DFT results

When a neutral Hf vacancy (V(Hf)) in cubic Al1 Fe4 Hf1 (F4̄3m) (24-atom cell, chemical potentials of the pure elements) is calculated with HSE06 (remark: doubtful: it includes the strain energy of another functional's geometry), the E_form is 2.73 eV.

When a neutral C interstitial (Cᵢ) in tetragonal Au3 Ga4 La2 Mg1 (P4̄m2) (30-atom cell, chemical potentials of the pure elements) is calculated with PBEsol, the E_form is 1.84 eV.

We ran PBEsol on neutral Li on the Sb site (Li(Sb)) in orthorhombic K2 Li1 Sb1 (Cmcm) (32-atom cell, chemical potentials of the pure elements) (remark: doubtful) and found that its E_form is 3.05 eV.

When a neutral Cd vacancy (V(Cd)) (site 1 of 2) in rhombohedral Cd2 Mg1 Se5 Zn2 (R3m) (40-atom cell, chemical potentials of the pure elements) is calculated with PBEsol+D3(BJ) (remark: doubtful: it includes the strain energy of another functional's geometry), the E_form is 3.35 eV.

When a neutral Ni vacancy (V(Ni)) (site 2 of 2) in cubic Al16 Ni7 Ti6 (Fm3̄m) (29-atom cell, chemical potentials of the pure elements) is calculated with r²SCAN, the E_form is 2.66 eV.

We ran r²SCAN on neutral P on the Sb site (P(Sb)) (next to 2 Al and 2 In) in orthorhombic Al1 In3 P2 Sb2 (Amm2) (32-atom cell, chemical potentials of the pure elements) and found that its E_form is -0.26 eV.

When a neutral Ge-on-Rh antisite in BaCaRh2Ge2 (P4mm) (24-atom cell, from the pure elements) is calculated with MACE-MPA-0 (machine-learned potential), the E_form is 1.69 eV.

When a neutral As vacancy (site 1 of 2) in TaNb3As2P2 (C2) (32-atom cell, from the pure elements) is calculated with HSE06 (remark: doubtful: it includes the strain energy of another functional's geometry), the E_form is 4.47 eV.

We ran MACE-MPA-0 (machine-learned potential) on a neutral Ir vacancy (V(Ir)) in orthorhombic Al2 Co5 Ir1 (Amm2) (32-atom cell, chemical potentials of the pure elements) (remark: doubtful: the cells may differ in a second way, such as a distortion that only some of them made, so their differences needn't come from the stated change) and found that its E_form is 1.93 eV.

When a neutral C interstitial in Nb3W5 (Im-3m) (32-atom cell, W-rich) is calculated with PET-MAD-S 1.6 (machine-learned potential), the E_form is 0.15 eV.

When a neutral C vacancy (V(C)) in hexagonal C1 N4 Nb3 Ti2 (P6̄m2) (40-atom cell, chemical potentials of the pure elements) is calculated with PET-OMAD-S (machine-learned potential), the E_form is 0.59 eV.

We ran PBEsol on a neutral Ag vacancy (V(Ag)) in monoclinic Ag1 Ca1 F4 (C2/c) (24-atom cell, chemical potentials of the pure elements) and found that its E_form is 1.66 eV.

We ran PBEsol on neutral Au on the Y site (Au(Y)) in tetragonal Ag1 Au3 Ga4 Y2 (P4̄m2) (30-atom cell, chemical potentials of the pure elements) and found that its E_form is 3.37 eV.

When a neutral Ta vacancy (V(Ta)) (8-fold site) in tetragonal Al1 Mn5 Ta4 (P4/mmm) (40-atom cell, chemical potentials of the pure elements) is calculated with PBEsol, the E_form is 4.80 eV.

When a neutral B vacancy (V(B)) in tetragonal B1 Ba1 P1 Ru2 (I4mm) (25-atom cell, chemical potentials of the pure elements) is calculated with r²SCAN, the E_form is 3.11 eV.

We ran HSE06 on a neutral Si vacancy (V(Si)) (site 2 of 7) in monoclinic Ge1 Si7 Sn4 (Cm) (36-atom cell, chemical potentials of the pure elements) (remark: doubtful: it includes the strain energy of another functional's geometry) and found that its E_form is 1.59 eV.